Calculated properties

HSE06 run on wurtzite beryllium oxide (#186), C_Be, relaxed off-site C, interstitial–vacancy-like configuration, defect charge -2 finished: distance r(C–O) to the 2nd nearest of the O atoms adjacent to C or to its site before relaxation = 2.59 Å, spring constant for stretching between carbon and the 2nd closest oxygen atom adjacent to it or to its initial position = -0.6 eV/Å², C–O distance for the 3rd nearest O atom among the neighbors of C and of its initial site = 2.98 Å, C–O stretching force constant for the 3rd nearest O among the neighbors of C and of its initial site = 0.0 eV/Å², C–O distance (4th nearest O among the neighbors of C and of its original site) = 3.15 Å, radial force constant for the 4th shortest C–O contact (counting O atoms neighbouring C or its unrelaxed site) = -0.5 eV/Å²